DFT-HSE06 run on monoclinic SnSi10N14 [P21/m] finished: calculated Eg = 1.97 eV